DFT results

PBEsol gives perovskite CaTiO3 with 1 Ca vacancy and 1 O vacancy in 8 formula units (lowest arrangement found, stress-free, space group P1, pseudocubic axes a ≤ b ≤ c) (remark: not checked against measurements; functionals give different space groups; includes local shifts around the defects) a mean Ti polar displacement along the a axis of 0.036 Å, a site-averaged Ti polar displacement δb of 0.113 Å and a mean Ti polar displacement along the c axis of 0.001 Å.
PBEsol gives Ti-site-substituted SrTiO3 in the perovskite structure (1 Ce per 8 f.u.) (stress-free, space group R3, pseudocubic axes a ≤ b ≤ c) (remark: not checked against measurements; omits the quantum motion that keeps real SrTiO3 non-polar; includes local shifts around the defects) a mean Ti polar displacement along the a axis of 0.106 Å, a site-averaged Ti polar displacement δb of 0.106 Å and a mean Ti polar displacement along the c axis of 0.106 Å.
PBEsol predicts that a periodic stack of TiO2 and GeO2 (001) layers sharing one rutile lattice (period of 3 + 3 cation planes, relaxed to zero stress, Amm2 symmetry, axes referred to ideal rutile with a ≤ b) (remark: not checked against measurements; undoped rutile TiO2 comes out much too soft) has a mean Ti polar displacement along the a axis of 0.089 Å, a site-averaged Ti polar displacement δb of 0.089 Å and a mean Ti polar displacement along the c axis of 0.000 Å.
LDA predicts that Ruddlesden-Popper-type Sr5Ti4O13 ((001) film clamped to the lattice of SrMoO3, space group Cmc21, the ideal Ruddlesden-Popper cell's axes a ≤ b) (remark: not checked against measurements) has a mean Ti polar displacement along the a axis of 0.073 Å, a site-averaged Ti polar displacement δb of 0.073 Å and a mean Ti polar displacement along the c axis of 0.000 Å.